formula	system	theory	remark	result
reaction WCl$_2$* + H* → WCl* + HCl* on Si-terminated tetragonal WSi$_2$(112)	-	r²SCAN+rVV10//rev-vdW-DF2	this method puts whole depositions too far uphill	surface reaction energy ΔE, each adsorbate in its own cell 1.66 eV
cyclo[CH$_2$CH$_2$CH$_2$CHCHCH]* → chd* + H* on Co(0001)	chd: 1,3-cyclohexadiene	RPBE//rev-vdW-DF2	not checked against measurements	surface reaction energy ΔE, each adsorbate in its own cell 0.12 eV
the reaction CH3CH(CH3)NCCH3* → CH3CH(CH3)NCCH2* + H* on Ni/Si-terminated NiSi(111)	-	optB88-vdW//rev-vdW-DF2	not checked against measurements	surface reaction energy ΔE, each adsorbate in its own cell 0.04 eV
amorphous hydrogenated silicon carbonitride (a-SiCN:H) containing 39 at.% hydrogen (Si$_{36}$N$_{22}$C$_{28}$H$_{54}$ model)	reaction Si-C + HCl → Si-Cl + H-C of one molecule with one Si-C bond, at one 1.89 Å bond picked for a low transition state and for a low product, with the attacked Si bonded to 1 H, 1 N and 2 C, and the leaving C to 1 H and 3 Si at angles of 90°, 110° and 146° to the bond	rev-vdW-DF2 on r²SCAN+rVV10 geometries	the same calculation in r2SCAN+rVV10 missed its lab check on reaction energies; the glass is a bond-switching model	Δ$_r$E relative to the infinitely separated molecule and glass, negative if exoergic -1.99 eV
reaction iPr-amd* → CH3CH(CH3)NC(CH2)NCH(CH3)CH3* + H* on Si-terminated CoSi2(111)	iPr-amd: N,N'-diisopropylacetamidinate	r²SCAN+rVV10//rev-vdW-DF2	not checked against measurements	surface reaction energy ΔE, each adsorbate in its own cell 0.16 eV
elementary step CCH$_2$CH$_2$C* → 2CH$_2$C* on the Ir(111) surface	-	r²SCAN+rVV10//rev-vdW-DF2	not checked against measurements	surface reaction energy ΔE, each adsorbate in its own cell -0.09 eV
the reaction Hf(N(CH3)2)2(NH2)* → Hf(N(CH3)2)2(NH)* + H* on Hf/N-terminated HfN(100)	-	RPBE//rev-vdW-DF2	this method puts whole depositions too far uphill; the program warned about an electronic state	surface reaction energy ΔE, each adsorbate in its own cell -0.70 eV
non-crystalline silicon oxycarbide containing 9 atom % C but no H (simulation cell Si$_{42}$C$_{10}$O$_{64}$)	reaction Si-O + HCl → Si-Cl + H-O of one molecule with one Si-O bond, for one representative 1.67 Å Si–O bond, attacked Si coordinated by 3 O and 1 C, leaving O by 2 Si, Si–O–Si angle 131°	rev-vdW-DF2 on r²SCAN+rVV10 geometries	the same calculation in r2SCAN+rVV10 missed its lab check on reaction energies; the glass is a bond-switching model	Δ$_r$E relative to the infinitely separated molecule and glass, negative if exoergic 0.84 eV
amorphous SiO$_2$ with 4.1 OH per 100 Å² of surface	reaction O-H* + Hf(NMe2)4 → O-Hf(NMe2)3* + HNMe2 (Hf(NMe2)4 = tetrakis(dimethylamido)hafnium) at a full inhibitor layer of 1,3-dimethylimidazol-2-ylidene (bound by IMe + H* → C5H9N2*; 0.7 per nm²), cell footprint 1.45 nm²	ωB97M-V//r²SCAN+rVV10	not checked against measurements; one patch of a glass that a learned potential made; the slab has a lower form	reaction energy from the separated reactants to the adsorbed products -2.53 eV; ΔE$_{rxn}$ (separated reactants → separated products) -2.25 eV
reaction Ru(Me-amd)(CO)2* → Ru(CO)2* + Me-amd* on Ru(10-15)	Me-amd: N,N'-dimethylacetamidinate	r²SCAN+rVV10//rev-vdW-DF2	this method puts whole depositions too far uphill	surface reaction energy ΔE, each adsorbate in its own cell -0.23 eV
Langmuir–Hinshelwood reaction Pt(CH$_2$CHCH$_2$)$_2$* + H* → Pt(CH$_2$CHCH$_2$)* + CH$_3$CHCH$_2$* on the Si termination of PtSi(011) (axis convention b < a < c)	-	rev-vdW-DF2	this method puts whole depositions too far uphill	surface reaction energy ΔE, each adsorbate in its own cell -0.08 eV
CH$_3$C(CH$_2$)NC* + O* -> CH$_3$C(CH)NC* + OH* on Ni (111)	-	r²SCAN+rVV10//rev-vdW-DF2	not checked against measurements	surface reaction energy ΔE, each adsorbate in its own cell -0.09 eV
amorphous HfO$_2$ with 6.7 OH per 100 Å² of surface	reaction O-H* + HfCp2Me2 → O-Hf(C5H5)2Me* + CH4 (HfCp2Me2 = bis(cyclopentadienyl)dimethylhafnium) at a full inhibitor layer of aniline (bound by aniline + OH* → C6H6N* + H2O; 4.2 per nm²), less one molecule per cell,, cell footprint 1.19 nm²	HSE06-D3(BJ)//r²SCAN+rVV10	not checked against measurements; a surface atom is drawn up, over an unknown barrier; one patch of a glass that a learned potential made	reaction energy from the separated reactants to the adsorbed products -0.47 eV; ΔE$_{rxn}$ (separated reactants → separated products) -0.59 eV
bare Mo(110)	reaction Si(OH)(OtBu)3 → Si(OtBu)3* + OH* (Si(OH)(OtBu)3 = tris(tert-butoxy)(hydroxy)silane), 1.12 nm² cell	rev-vdW-DF2//r²SCAN+rVV10	not checked against measurements	reaction energy with the products still adsorbed and the surface annealed, referenced to the separated reactants -2.38 eV
the reaction Nb(CH3)3Cl2* + Si* → Nb(CH3)3Cl* + SiCl* on Si-terminated NbSi2(10-12)	-	r²SCAN+rVV10//rev-vdW-DF2	this method puts whole depositions too far uphill	surface reaction energy ΔE, each adsorbate in its own cell -0.70 eV
the reaction Al(N(CH3)2)(EtCp)* → Al(N(CH3)2)* + (EtCp)* on Al-terminated RuAl(100)	-	rev-vdW-DF2	this method puts whole depositions too far uphill	surface reaction energy ΔE, each adsorbate in its own cell 0.14 eV
clean silicon (001) surface with a 2×1 reconstruction	reaction PH3(g) → PH2* + H* (dissociative adsorption) at neighbouring atoms of two dimers in one row (bare Si and bare Si), cell cross-section 2.36 nm² parallel to the surface	r²SCAN+rVV10	not checked against measurements; the path was followed in a higher electronic state	overall reaction energy, from the separated reactants to the product -2.26 eV
reaction Ni(tmeda)(C2H5)Cl* → Ni(tmeda)Cl* + C2H5* on Al/Ni-terminated NiAl(110)	tmeda: tetramethylethylenediamine	rev-vdW-DF2	this method puts whole depositions too far uphill	surface reaction energy ΔE, each adsorbate in its own cell -0.80 eV
SiH$_2$F$_2$(ads) → SiH$_2$F(ads) + F(ads) on C54-TiSi$_2$(131) (Si/Ti termination, a < b < c)	-	r²SCAN+rVV10//rev-vdW-DF2	not checked against measurements	surface reaction energy ΔE, each adsorbate in its own cell -0.98 eV
CCHCHCHCCHCH$_2$CO* + O* -> CCHCHCHCCCH$_2$CO* + OH* on Rh (211)	-	rev-vdW-DF2	not checked against measurements	surface reaction energy ΔE, each adsorbate in its own cell -0.22 eV
Cu$_2$O(100) with 5.6 bridging OH/nm² (model of native copper oxide)	reaction O-H* + MoCl5 → O-MoCl4* + HCl at a full inhibitor layer of ethanol (bound by EtOH + OH* → C2H5O* + H2O; 5.6 per nm²), less one molecule per cell,, cell footprint 1.43 nm²	optB88-vdW//r²SCAN+rVV10	not checked against measurements; the separated products may be too high	ΔE$_{rxn}$ (separated reactants → separated products) -0.89 eV
Ta(N(CH$_3$)$_2$)(NH$_3$)* dissociation to Ta(NH$_3$)* + N(CH$_3$)$_2$* on ε-TaN(10$\bar{1}$1) (N-terminated)	-	RPBE//rev-vdW-DF2	this method puts whole depositions too far uphill	surface reaction energy ΔE, each adsorbate in its own cell 0.18 eV
amorphous Al$_2$O$_3$ with 7.2 OH per 100 Å² of surface	reaction Ru(tmm)(CO)3 → Ru(tmm)(CO)2* + CO (Ru(tmm)(CO)3 = tricarbonyl(trimethylenemethane)ruthenium) at a full inhibitor layer of (dimethylamino)trimethylsilane (bound by SiMe3(NMe2) + H* → SiC3H9* + C2H7N; 2.7 per nm²), cell footprint 1.11 nm²	HSE06-D3(BJ)//r²SCAN+rVV10	not checked against measurements; one patch of a glass that a learned potential made; the slab has a lower form	ΔE$_{rxn}$ (separated reactants → separated products) 2.07 eV
reaction Al(CH3CH(CH2)CH3)3* → Al(CH3CH(CH2)CH3)2* + CH3CH(CH2)CH3* on Al-terminated Al3Ta(110)	-	r²SCAN+rVV10//rev-vdW-DF2	this method puts whole depositions too far uphill	surface reaction energy ΔE, each adsorbate in its own cell -0.19 eV